{"compound": "La2Ni2SnSiC2", "space_group": "P4mm", "method": "r2SCAN meta-GGA", "E_f [eV atom⁻¹]": -0.35}
{"compound": "F₆NO₂Sb", "space_group": "Cmmm, no. 65", "method": "PET-OMat-S+D3(BJ) (machine-learned potential)", "average volume per atom [Å3/atom]": 14.3}